DFT results

crystal & space group & case & method & remark & result \\
\hline
MgCd3SSe3 & Cm & - & HSEsol & - & calculated min. direct gap 1.883 eV; reciprocal of the direction-averaged inverse hole effective mass 0.379 m₀ \\
L12 TaCo3 & - & Pb_Ta defect, 1 in 8 & r2SCAN+rVV10 & - & ΔE_sub 3.28 eV \\
SnSeTe(110) surface & C2/m & 3.8 Å film & TM & - & E_vac − E_VBM 5.80 eV \\
EuCa2SnPb3 & C2/c & - & DFT (PBEsol) & - & mean Sn–neighbor distance (3 nearest neighbors) 2.946 angstrom; mean Pb–neighbor distance (3 nearest neighbors) 3.051 angstrom \\
LaRu2NiGa4 & R-3m & - & hybrid DFT (HSE06) & - & density of electronic states g(E) within roughly 0.2 eV on either side of the Fermi level 0.418 states/eV per atom \\
ZrPd2Si2 & I4/mmm & - & DFT (r2SCAN) & - & mass density 7.558 g/cm3; average distance from each atom to its closest neighbor 2.482 angstrom; mean Pd–neighbor distance (4 nearest neighbors) 2.424 angstrom \\
HfMoN & P3m1 & V_Mo^0 defect, 27-atom cell, from the pure elements & DFT (PBEsol) & - & formation energy 2.26 eV \\
CoAg & P3m1 & - & PBEsol+DMFT & - & largest persistent d-electron local moment in the paramagnet 1.156 μ_B; maximum instantaneous local moment of a d shell 1.735 μ_B \\
HfTi4C5 & I4/m & - & r2SCAN+D3(BJ)+SOC & doubtful: it includes the strain energy of another functional's geometry & ΔHf -1.05 eV per atom \\
orthorhombic BeSiN2 & Pna21 & Re substituting for Si, 1 in 8 & DFT (r2SCAN) & doubtful: two programs disagree under PBEsol & largest local spin magnetic moment μ_spin 0.486 μ_B \\
ZrTi3Pt4Pd8 & I4/mmm & - & HISS & - & atomic volume 15.0 A^3/atom \\
YAlN2 & Pna2_1 & Pb_Y defect, 1 in 8 & DFT (LDA) & - & calculated HOMO-LUMO gap 0.000 eV \\
WMoC2(100) surface & Imm2 & 7.2 Å film & DFT (PBEsol) & - & E_surf 3.95 J m⁻² \\
Ca3La2 & R-3m & - & DFT (r2SCAN) & - & density of electronic states g(E) within roughly 0.2 eV on either side of the Fermi level 1.219 states/eV per atom \\
BiSb3Te3 & C2/m & - & vdW-DF3-opt1 & - & calculated HOMO-LUMO gap 0.000 eV \\
Cu2PSe4 & I-42m & (101) surface, 9.7 Å film & DFT (LDA) & - & E_vac − EF 5.38 eV \\
VH4O2I2 & C2/m & - & AM05 & - & ΔHf -0.92 eV per atom \\
Zr6CuGa2 & P31m & Ge_Ga defect, 1 in 12 & hybrid DFT (HSE06) & doubtful: the cells may differ in a second way, such as a distortion that only some of them made, so their differences needn't come from the stated change & ΔE_sub -0.80 eV \\
Mg2NiO4 & Cmmm & - & hybrid DFT (HSE06) & - & calculated VBM–CBM gap 2.82 eV \\
full-Heusler MnCo2Al(110) surface & - & 4.0 Å film & DFT (PBEsol) & - & density of electronic states g(E) within roughly 0.2 eV on either side of the Fermi level 1.419 states/eV per atom; largest local spin magnetic moment μ_spin 2.577 μ_B \\
Al4Ta2C5 & C2/m & V_C^0 defect (next to 3 Al and 3 Ta), 33-atom cell & hybrid DFT (HSE06) & - & density of electronic states g(E) within roughly 0.4 eV on either side of the Fermi level 0.114 states/eV per atom \\
Rb2CuVS4(010) surface & Fddd & 6.6 Å film & HSE12s & - & electron affinity (EA) 2.55 eV \\
ScTeI & Pmmn & 2D slab, 3 layers & HISS & - & electron affinity (EA) 4.08 eV \\
fluorite-type AuIn2 & - & Ru_In defect, 12.5% Ru & DFT (r2SCAN) & - & lattice parameter a 6.484 angstrom; ⟨d⟩ from the doped site to its 4 NNs 2.747 angstrom; volumetric strain based on volume per atom -3.680 % \\
CaBiTeSeBr & C2/m & - & RS-DDH & - & calculated VBM–CBM gap 2.25 eV \\
SbPS4 & C222_1 & Si_Sb defect, 1 in 8 & hybrid DFT (HSE06) & - & calculated largest Eg near the Fermi energy 2.040 eV; calculated HOMO-LUMO gap 0.000 eV \\
LaCoN3 & C2/m & Fe substituting for Co, 12.5% Fe & DFT (r2SCAN) & doubtful: the cells may be in different spin or electronic states, so their differences needn't come from the stated change & calculated largest Eg near the Fermi energy 0.670 eV; calculated HOMO-LUMO gap 0.670 eV \\
La3InSn3 & P-1 & V_La^0 defect (7-fold site), 28-atom cell, from the pure elements & hybrid DFT (HSE06) & doubtful: it includes the strain energy of another functional's geometry & formation energy 3.11 eV \\
RuPt(11-20) surface & P-6m2 & 8.2 Å film & DFT (LDA) & - & calculated VBM–CBM gap 0.00 eV \\
MoCoNi2Si5 & I-4m2 & - & DFT (r2SCAN) & - & lattice parameter a 3.763 angstrom; lattice constant c 16.91 angstrom \\
Sc2Ga3AlN6(010) surface & Cmmm & 19.2 Å film & sX-LDA & - & E_vac − E_VBM 4.33 eV \\
CuMn2Sn2 & P2/c & Bi_Sn defect (6-fold site), 1 in 12 & DFT (r2SCAN) & - & lattice parameter a 4.356 angstrom; lattice constant b 7.649 angstrom; lattice constant c 5.405 angstrom; ⟨d⟩ from the doped site to its 6 NNs 2.786 angstrom; volumetric strain based on volume per atom 1.372 % \\